HSE12s gives AlGa5Ag2 (I4/mmm) a density of states within about 0.2 eV of the Fermi level of 0.369 states/eV per atom.
BEEF-vdW predicts that GaNi4Ti (Cmmm) (fixed ScNi4Ga cell) has a density of states within about 0.2 eV of the Fermi level of 0.954 states/eV per atom.
WC predicts that ZrNiGeSi (Pmn21) has a density of states within about 0.2 eV of the Fermi level of 0.273 states/eV per atom.
r2SCAN+SOC predicts that Hf3NbAl2C2 (P3m1) has a density of states within about 0.2 eV of the Fermi level of 0.318 states/eV per atom.